Task: estimate the HSE06 ΔSCF on r2SCAN geometries result for a defect pair of tin-site indium and a vacant oxygen site in rutile SnO2 [No. 136] (charge +1, atom: Sn with 5 O at 1.95 to 2.04 Å, 2.3 Å from the defect) (remark: such values missed their lab check, which had only other elements).
Answer: core-level Sn 3d binding-energy shift (relative to the perfect crystal) 0.87 eV

Q: What does PBEsol ΔSCF on r2SCAN geometries give for a defect pair of hafnium-site tin and nitrogen at an interstitial site in m-HfO2 (charge -1, on the O site with 3 Hf at 2.04 to 2.14 Å, atom: Sn with 1 N at 2.06 Å and 6 O at 2.07 to 2.29 Å, part of the defect) (remark: such values missed their lab check, which had only other elements)?
A: The core-level Sn 3d binding-energy shift (relative to Sn on Hf's site at charge 0) is -0.39 eV.